Calculated properties

PBE0-D3(BJ)/SMD//B3LYP-D4 gives the GeH2(GeH3)-H germanium model cluster with its Ge-H bond oxidized by H2O2 + HCl in aqueous solution (3 extra waters included explicitly, relative to the preassociated etchant at 1 M, single-step oxidation path) (remark: this method missed its lab check; the change with temperature is unreliable; B3LYP-D4 and ωB97M-V disagree, so the saddle may be misplaced; ωB97M-V's barriers for Ge and SiGe are far above those from measured etch rates) a log10 of the reaction rate per bond in 1/s from the Eyring equation at 80 °C with the preassociated etchant complex at 1 M of -4.1.
PBE0-D3(BJ)/SMD//B3LYP-D4 gives the aqueous cleavage of the In-O bond of InF2(H2O)-OIn(OH)2(H2O) (a cluster model of In2O3) by H2O2 (keeping its O-O bond) (3 further explicit waters, etchant at 1 mol/L, a path on which the metal first binds the new group) (remark: this method missed its lab check; the change with temperature is unreliable; a structure keeps a stray imaginary mode; the metal has fewer neighbors than in many solids, so may react far more easily than its film; the metal may hold too few waters; ωB97M-V's barriers on metals are below measured ones; forms with a further bridge, which can be much lower, were left out) a decadic logarithm of the Eyring–Polanyi rate per bond in s⁻¹ at 80 °C with etchant at 1 mol dm⁻³ of 6.2.
r2SCAN-D4/SMD//B3LYP-D4 gives Si–Ge bond oxidation in Si(GeH3)2F-GeH3 (SiGe model cluster) by aqueous HO2⁻ (1 M etchant, +3 explicit H2O, multi-step oxidation) (remark: this method missed its lab check; the change with temperature is unreliable; another of the molecules may react from a side branch more easily; ωB97M-V's barriers for Ge and SiGe are far above those from measured etch rates) a decadic logarithm of the Eyring–Polanyi rate per bond in s⁻¹ at 80 °C with etchant at 1 mol dm⁻³ of 7.7.
PBE0-D3(BJ)/SMD//B3LYP-D4 gives F⁻-mediated splitting of GaF2(H2O)-NHGa(OH)2(H2O) (GaN model cluster) at its Ga–N bond under aqueous conditions (extra explicit waters: 3, etchant: 1 M, path: new group binds to the metal first) (remark: this method missed its lab check; the change with temperature is unreliable; the metal has fewer neighbors than in many solids, so may react far more easily than its film; the metal may hold too few waters; ωB97M-V's barriers on metals are below measured ones; forms with a further bridge, which can be much lower, were left out) a decadic logarithm of the Eyring–Polanyi rate per bond in s⁻¹ at 80 °C with etchant at 1 mol dm⁻³ of 4.6.
ωB97M-V/C-PCM//B3LYP-D4 gives aqueous Ga-P scission with H3PO4 as the etching species (Ga(OH)2(H2O)-PH2 cluster for GaP) (extra explicit waters: 3, etchant: 1 M, path: new group binds to the metal first) (remark: this method missed its lab check; the change with temperature is unreliable; the metal has fewer neighbors than in many solids, so may react far more easily than its film; the metal may hold too few waters; ωB97M-V's barriers on metals are below measured ones) a decadic logarithm of the Eyring–Polanyi rate per bond in s⁻¹ at 80 °C with etchant at 1 mol dm⁻³ of 2.0 and a decadic logarithm of the Eyring–Polanyi rate per bond in s⁻¹ at 160 °C with etchant at 1 mol dm⁻³ of 4.0.
PBE0-D3(BJ)/SMD//B3LYP-D4 gives the aqueous cleavage of the In-As bond of In(OH)2(H2O)-AsH2 (a cluster model of InAs) by OH⁻ (2 further explicit waters, etchant at 1 mol/L, hydrolysis) (remark: this method missed its lab check; the change with temperature is unreliable; the metal has fewer neighbors than in many solids, so may react far more easily than its film; the metal may hold too few waters; ωB97M-V's barriers on metals are below measured ones) a decadic logarithm of the Eyring–Polanyi rate per bond in s⁻¹ at 80 °C with etchant at 1 mol dm⁻³ of -4.5.
PBE0-D3(BJ)/SMD//B3LYP-D4 gives the aqueous-phase Si–O bond cleavage of Si(NH2)(OH)2–OSiH3 (silicon oxynitride cluster) by HF alongside HCl (3 extra explicit H2O, [preassociated etchant] = 1 M, associative mechanism) (remark: this method missed its lab check; the change with temperature is unreliable; probably overstates the barrier, as another protonated group would leave first) a log10 of the reaction rate per bond in 1/s from the Eyring equation at 80 °C with the preassociated etchant complex at 1 M of 6.6.
r2SCAN-D4/SMD//B3LYP-D4 predicts that the Si-Si bond rupture of SiH2-Si under attack by water (with help from NH3) in aqueous solution, on an edge of a ten-atom cage of silicon with H caps, as on a (100) face (cluster model) (microsolvated by 3 additional H2O, c(etchant) = 1 mol/L, direct path without an adduct) (remark: this method missed its lab check; the change with temperature is unreliable) has a decadic logarithm of the Eyring–Polanyi rate per bond in s⁻¹ at 80 °C with etchant at 1 mol dm⁻³ of 1.3.
ωB97M-V/SMD//B3LYP-D4 gives the aqueous cleavage of the In-As bond of In(OH)2(H2O)-AsH2 (a cluster model of InAs) by acetic acid (3 further explicit waters, etchant at 1 mol/L, a path on which the metal first binds the new group) (remark: this method missed its lab check; the change with temperature is unreliable; the metal has fewer neighbors than in many solids, so may react far more easily than its film; the metal may hold too few waters; ωB97M-V's barriers on metals are below measured ones) a decadic logarithm of the Eyring–Polanyi rate per bond in s⁻¹ at 80 °C with etchant at 1 mol dm⁻³ of -2.6.
r2SCAN-D4/SMD//B3LYP-D4 gives the aqueous cleavage of the Si-As bond of SiF3-AsH2 (a cluster model of arsenic-doped silicon) by water (3 further explicit waters, in pure water, associative path) (remark: this method missed its lab check; the change with temperature is unreliable) a log10 of the per-bond transition state theory rate in s⁻¹ at 80 °C in pure H2O of 6.1 and a log10 of the per-bond transition state theory rate in s⁻¹ at 160 °C in pure H2O of 5.8.
r2SCAN-D4/SMD//B3LYP-D4 gives the H2PO4⁻-induced splitting of the Si–N bond of the water-solvated silicon nitride cluster Si(OH)2F-NHSiH3 (associative pathway, 3 additional explicit waters, etchant concentration 1 mol/L) (remark: this method missed its lab check; the change with temperature is unreliable; ωB97M-V's Si-N barriers are far below those from measured etch rates) a decadic logarithm of the Eyring–Polanyi rate per bond in s⁻¹ at 80 °C with etchant at 1 mol dm⁻³ of 7.5 and a decadic logarithm of the Eyring–Polanyi rate per bond in s⁻¹ at 160 °C with etchant at 1 mol dm⁻³ of 6.4.
DLPNO-CCSD(T)/CBS//B3LYP-D4 plus ωB97M-V/SMD solvation gives the aqueous cleavage of the Si-Sb bond of SiF3-SbH2 (a cluster model of antimony-doped silicon) by F⁻ (associative pathway, 3 additional explicit waters, etchant concentration 1 mol/L) (remark: this method missed its lab check; the change with temperature is unreliable; rough, as its top isn't a saddle) a decadic logarithm of the Eyring–Polanyi rate per bond in s⁻¹ at 80 °C with etchant at 1 mol dm⁻³ of 5.9.
ωB97M-V/C-PCM//B3LYP-D4 predicts that the aqueous cleavage of the Si-Si bond of SiH3-SiH3 (a cluster model of silicon) by HF (no further explicit waters, etchant at 1 mol/L, direct path with no adduct) (remark: this method missed its lab check; the change with temperature is unreliable) has a decadic logarithm of the Eyring–Polanyi rate per bond in s⁻¹ at 80 °C with etchant at 1 mol dm⁻³ of -16.0.
LC-ωPBE-D3(BJ)/SMD//B3LYP-D4 gives the aqueous cleavage of the Si-O bond of SiH(GeH3)2-OH (a cluster model of SiGe) by HF2⁻ (3 further explicit waters, etchant at 1 mol/L, associative path) (remark: this method missed its lab check; the change with temperature is unreliable) a decadic logarithm of the Eyring–Polanyi rate per bond in s⁻¹ at 80 °C with etchant at 1 mol dm⁻³ of 2.0.
r2SCAN-D4/SMD//B3LYP-D4 predicts that the aqueous reaction PH(O)(OCH2CH3)-OCH2CH3 + H3O⁺ (acid hydrolysis of the P-O bond) (associative pathway, 3 additional explicit waters, etchant concentration 1 mol/L) (remark: this method missed its lab check; the change with temperature is unreliable; probably too high, as the hydronium must stay beside the bond) has a decadic logarithm of the Eyring–Polanyi rate per bond in s⁻¹ at 80 °C with etchant at 1 mol dm⁻³ of -6.1.
PBE0-D3(BJ)/SMD//B3LYP-D4 predicts that hydrolytic cleavage of the silicon–oxygen bond of the SiGe model compound SiH(GeH3)2-OH by H3O⁺ in aqueous acid (associative pathway, 3 additional explicit waters, etchant concentration 1 mol/L) (remark: this method missed its lab check; the change with temperature is unreliable; probably too high, as the hydronium must stay beside the bond) has a decadic logarithm of the Eyring–Polanyi rate per bond in s⁻¹ at 80 °C with etchant at 1 mol dm⁻³ of 3.0 and a decadic logarithm of the Eyring–Polanyi rate per bond in s⁻¹ at 160 °C with etchant at 1 mol dm⁻³ of 3.1.